rutile (titanium dioxide), Al substitutional on Ti complexed with a Ga substitutional on Ti, charge -1, spin 1/2, about C1 symmetry, nucleus: Ti with 6 O at 1.82 to 2.19 Å, 2.19 Å from the atom with the most spin; r²SCAN on HSE06 geometries (remark: this charge is never the stable one); C_Q(⁴⁷Ti) -13.8 MHz; local spin population from Voronoi analysis -0.019 electrons
tetragonal strontium titanate, Au substitutional on Ti, charge -2, spin 1/2, about C1 symmetry, nucleus: Ti with 6 O at 1.82 to 2.07 Å, 3.9 Å from the atom with the most spin; r²SCAN on HSE06 geometries (remark: not checked against measurements; this charge is never the stable one; some of the distortion may be the host's own); C_Q(⁴⁷Ti) -22.5 MHz
ferroelectric orthorhombic hafnium oxide, Ti substitutional on Hf, charge -2, spin 1, about C1 symmetry, nucleus: Ti with 7 O at 2.15 to 2.40 Å, part of the defect and with the most spin; PBEsol on HSE06 geometries (remark: not checked against measurements; the electron may be partly the host's own); C_Q(⁴⁷Ti) -25.1 MHz